DFT results

Within LDA, ordered In0.5Ga0.25Al0.25Sb0.5As0.5 (space group No. 25) is found to have a mean nearest-neighbour (NN) distance of arsenic for a coordination number of 4 of 2.563 Å.

Within PBE, the point defect Ge_Si in ordered MgSn0.5Si0.5N2 (space group No. 5) (site fraction 1/4) (remark: doubtful: it includes the strain energy of another functional's geometry) is found to have a ΔE_sub of 2.42 eV.

The point defect Sr_K in KRb2Au3Sb2 (space group No. 166) (site fraction 1/4) was studied in r2SCAN (remark: doubtful), where its ΔE_sub equals 0.47 eV.

The (001) face of dicalcium cuprate (space group No. 71) (12.0 Å thin film) was studied in optB88-vdW, where its surface formation energy equals 1.09 J/m^2.